{"formula": "Al₄HfZrC₅", "sg": "R3m, no. 160", "case": "tin replacing aluminum (Sn_Al) (site 1 of 4), 1 in every 12 substituted", "xc": "GGA-PBEsol", "remark": "doubtful", "substitution energy [eV]": 1.85}
{"formula": "Si3C", "sg": "Imm2", "case": "B substituting for Si (site 3 of 3), 1 in 24", "xc": "GGA-PBEsol", "substitution energy [eV]": 0.82}